Computed values

[r²SCAN+U] CaZnNiF6 (P42nm): highest lattice vibrational frequency = 527 1/cm, maximum longitudinal phonon frequency at the Gamma point = 520 1/cm, average phonon wavenumber = 261 1/cm, equivalent Debye temperature for the first phonon frequency moment = 501 K, widest phononic band gap = 10 1/cm, zero-point vibrational energy (ZPVE) = 48.6 meV per atom
[PBEsol with spin–orbit coupling] Ta4WMo (P4/mmm): superconducting energy gap = 0.23 meV, relative spread of the superconducting gap = 60 %, London penetration length = 37 nm, coherence length ξ = 320 nm, renormalized Sommerfeld coefficient γ_0(1 + λ_ep) = 21 mJ/(K² mol of formula units), spin-summed Fermi-level DOS = 0.97 per eV per atom
[r²SCAN with spin–orbit coupling] Si2BP (I-42d) (remark: The undoped crystal's own electrons and holes change the coefficient by 10 μV/K or more up to 10¹⁸ per cm³ at 600 K and up to 10¹⁹ at 900 K, and the second set's often at heavier doping and lower temperature too. Those values hang on the gap, and on giving electrons and holes the same relaxation time. r2SCAN usually makes a gap too narrow. HSE06 gives these bands a gap of 0.93 eV): S (undoped, τ ∝ 1/DOS, 300 K) = -267 μV K⁻¹, S (undoped, τ ∝ 1/DOS, 600 K) = -154 μV K⁻¹, S (undoped, τ ∝ 1/DOS, 900 K) = -113 μV K⁻¹
[r²SCAN and r²SCAN+rVV10] monoclinic potassium hexaiodotellurate(IV) (P2₁/c, #14): electronic dielectric constant = 5.18, ε_0 − ε_∞ = 3.37, refractive index = 2.28, optical birefringence = 0.026, optical reflectivity at photon energies below E_g = 0.152, optical polarizability = 51.4 Å³ per formula unit
[HSE06 with spin–orbit coupling] hexagonal Ba(ClO₄)₂·3H₂O (P6₃/m, #176), p-type carriers (remark: The holes are so heavy that they may hop rather than move in bands, which the calculation assumes): S at carrier concentration 1e+18 cm⁻³ and T = 600 K = 825 μV K⁻¹, S at carrier concentration 1e+19 cm⁻³ and T = 600 K = 627 μV K⁻¹, S at carrier concentration 1e+20 cm⁻³ and T = 600 K = 428 μV K⁻¹, S at carrier concentration 1e+21 cm⁻³ and T = 600 K = 228 μV K⁻¹
[r²SCAN+U and HSE06] trigonal Sr₃CoTa₂O₉ (P3̄m1, #164) (remark: has imaginary modes): electronic dielectric constant = 4.13, refractive index = 2.03, optical birefringence = 0.013, optical reflectivity at photon energies below E_g = 0.116, optical polarizability = 23.6 Å³ per formula unit, highest polar LO phonon frequency = 875 1/cm
[r2SCAN] spinel Er₂CdS₄: average Er vibrational frequency ω_av = 105 1/cm, average Cd vibrational frequency ω_av = 99 1/cm, average S vibrational frequency ω_av = 238 1/cm
[r2SCAN] trigonal AlSiO₃ (P3̄1m, #162): highest polar LO phonon frequency = 997 1/cm
[HSE06] trigonal MgSiTeO₆ (P3̄1c, #163): electronic dielectric constant = 3.24, refractive index = 1.80, optical birefringence = 0.176, optical reflectivity at photon energies below E_g = 0.082, optical polarizability = 9.42 Å³ per formula unit
[r2SCAN] monoclinic ordered Ga₀.₅Al₀.₅PO₄ (C2, #5): NLO coefficient d_powder = 0.34 pm/V, max. d_SHG (all polarizations parallel) = 0.58 pm/V, Miller δ = 0.155 pm/V
[r2SCAN] alpha-trizinc bis(orthophosphate) (remark: without LO-TO splitting): highest Γ-point phonon frequency = 1176 1/cm
[r2SCAN] NiAs-type magnesium selenide: per-axis rms displacement of Mg atoms from equilibrium at 0 K = 0.061 Å, per-axis rms displacement of Se atoms from equilibrium at 0 K = 0.042 Å